{"formula": "amorphous gallium-zinc oxide (5:1 Ga:Zn)", "case": "O atom (bonded to 2 Ga and 1 Zn; 2.91 Å from the defect) at interstitial H (charge -1; as a hydroxyl; nearest metals Zn at 2.2 Å, Ga at 2.6 Å, Ga at 2.7 Å, Ga at 2.8 Å and Ga at 2.9 Å)", "xc": "r2SCAN", "remark": "not checked against measurements; a learned potential made the glass; metals trap two of the electrons; includes a lasting rearrangement of the glass; without the cell's charged background, about 0.2 eV higher per unit of positive charge; with the core hole its sign may differ", "initial-state chemical shift of the O 1s binding energy from its mean in the defect-free film [eV]": -0.10, "initial-state chemical shift of the O 1s XPS binding energy from the same atom's defect-free value [eV]": 0.03}
{"formula": "amorphous InGaZnO4", "case": "reaction Zn-O + H2S → Zn-SH + H-O of one molecule with one Zn-O bond, at one 1.97 Å bond picked for a low transition state and for a low product, with the attacked Zn bonded to 4 O, and the leaving O to 2 Zn and 2 In at angles of 84°, 113° and 166° to the bond", "xc": "rev-vdW-DF2 on r2SCAN+rVV10 geometries", "remark": "the same calculation in r2SCAN+rVV10 missed its lab check on reaction energies; a learned potential made the glass; other bonds change too; the search is unsure in glasses with a metal; the attacked bond doesn't fully break", "reaction energy relative to the gas-phase molecule and the pristine glass (negative = exothermic) [eV]": -0.04}
{"formula": "a-SiO2 (4.1 F/nm²)", "case": "N atom (bonded to 2 C and Hf, and to Si of the surface) of intact adsorbed Hf(NEtMe)4, adsorbed at a surface density of 0.69 × 10¹⁴ per cm²", "xc": "PBEsol ΔSCF on r2SCAN+rVV10 geometries", "remark": "not checked against measurements; one small patch, and a learned potential made the glass; the surface is metastable, as it has a lower form", "nitrogen 1s core-level shift (CLS) from the N site with 2 C and one Hf as nearest neighbours in an isolated Hf(NEtMe)4 molecule [eV]": 1.92}
{"formula": "NbBr5* → NbBr4* + Br* on NbSi2(10-12), Si-terminated, 6.5 CH3 nm⁻² precoverage", "case": "cell cross-section 1.53 nm^2", "xc": "harmonic transition-state theory on r2SCAN+rVV10//rev-vdW-DF2", "remark": "the same calculation in rev-vdW-DF2 missed its lab check on clean surfaces' barriers; the surface itself rearranges; includes a transfer of charge that depends on the cell, and is probably overstated; it may split as it lands; the barrier may be far too high, as the path may not begin at the reactant's lowest pose; the layer rearranges into a higher form than its reference, and a lower one may exist; may include a further rebuilding of the surface; only an estimate, as no saddle converged; may be too fast, as any rise to the separated fragments isn't counted", "log10 of the forward rate coefficient in s⁻¹ at 200 °C": 0.2, "log10 of the forward rate coefficient in s⁻¹ at 300 °C": 1.9, "log10 of the forward rate coefficient in s⁻¹ at 400 °C": 3.1}
{"formula": "TaB2", "sg": "P6/mmm", "case": "Pd at the B position (Pd_B)", "xc": "r2SCAN", "Bader charge on Pd [e]": -1.29, "Pd site moment, m(Pd) [Bohr magnetons]": 0, "relaxation volume [Å3]": 14.6, "d_min(Pd-B) [Å]": 2.00}
{"formula": "solid Zr(C8H13O3)4 (C8H13O3 has SMILES CC([O-])=CC(=O)OC(C)(C)C)", "case": "molecular crystal, space group I41/a, 2 formula units per primitive cell", "xc": "PBE0-D4//rev-vdW-DF2", "remark": "the same calculation in rev-vdW-DF2 missed its lab check on differences between like compounds; melting and decomposition are ignored; this method overstates metal-organics' vapor pressures, on average over tenfold; a very soft mode may overstate the entropy and pressure", "log10 vapour pressure (Pa) at 25 °C": -6.8, "log10 vapour pressure (Pa) at 300 °C": 6.7}
{"formula": "SiCl4 adsorbed on Si-terminated Mo3Si(110) precovered with 4.4 Cl per nm²", "case": "1.35 nm² cell", "xc": "RPBE//rev-vdW-DF2", "remark": "the same calculation in rev-vdW-DF2 missed its lab check on clean surfaces; it binds differently on the clean surface", "ΔE_ads relative to the clean surface (positive = weaker adsorption) [eV]": 0.21}
{"formula": "Si(111), with one H on each top Si atom", "case": "etch step (*Si)GeF3 → *SiF + GeF2(g) (GeF2 leaving), 1.15 nm² cell", "xc": "HSE06-D3(BJ)//r2SCAN+rVV10 with a CCSD(T) cluster correction", "remark": "r2SCAN+rVV10 missed its lab check on desorption", "reaction energy for infinitely separated products [eV]": 0.40}
{"formula": "MoO2I2* + H* → MoO2I* + HI* on Mo(321) (10.8 H/nm² precoverage)", "case": "cell cross-section 1.11 nm^2", "xc": "harmonic transition-state theory on optB88-vdW//rev-vdW-DF2", "remark": "the same calculation in rev-vdW-DF2 missed its lab check on clean surfaces' barriers; the layer rearranges into a higher form than its reference, and a lower one may exist; it may split as it lands; the path's real top is probably higher; only an estimate, as no saddle converged; may be too fast, as any rise to the separated fragments isn't counted", "common logarithm of the rate constant of the forward reaction in s⁻¹ per site, at 200 °C and unit coverages": -9.6, "common logarithm of the rate constant of the forward reaction in s⁻¹ per site, at 300 °C and unit coverages": -5.5, "common logarithm of the rate constant of the forward reaction in s⁻¹ per site, at 400 °C and unit coverages": -2.6}
{"formula": "Ni(CO)4 adsorbed at 4.8 I nm⁻² precoverage on the Ni-terminated δ-Ni2Si(100) surface (axes b<a<c)", "case": "cell cross-section 1.05 nm^2", "xc": "optB88-vdW//rev-vdW-DF2", "remark": "the same calculation in rev-vdW-DF2 missed its lab check on clean surfaces; the layer rearranges into a higher form than its reference, and a lower one may exist; it may split as it lands; an adsorbed state may be short-lived", "ΔE_ads relative to the clean surface (positive = weaker adsorption) [eV]": 0.18}
{"formula": "zinc-blende GaSb", "sg": "F-43m", "case": "complex formed by H at an interstitial site and a missing Sb atom (H_i–V_Sb), q = 0", "xc": "r2SCAN", "Bader partial charge q on one gallium atom lying 2.1 Å from the defect center [e]": 0.48, "⟨q_Bader⟩ over 2 Ga atoms at 2.4 Å from the defect centre [e]": 0.28, "Bader partial charge q on one gallium atom lying 3.3 Å from the defect center [e]": 0.31, "⟨q_Bader⟩ over 3 Sb atoms at 3.9 Å from the defect centre [e]": -0.32, "⟨q_Bader⟩ over 2 Sb atoms at 4.0 Å from the defect centre [e]": -0.29, "⟨q_Bader⟩ over 4 Sb atoms at 4.4 Å from the defect centre [e]": -0.32}
{"formula": "hydroxylated m-HfO2(-111) surface (OH coverage: 2.3 nm⁻² terminal, 2.3 nm⁻² bridging)", "case": "band of the bend of OH bonded to two Hf (mixed with the symmetric Hf-O stretch of OH bonded to two Hf; the 6th highest in wavenumber of 6 such; one mode per cell) at the reacting site after the step O-H* + TaCl5 → O-TaCl4* + HCl, supercell cross-section 1.3 nm²", "xc": "PBEsol", "remark": "such values missed their lab check in r2SCAN+rVV10; the product may have lower forms; less sure, as it couples to atoms that were held", "harmonic frequency ω [cm^-1]": 599}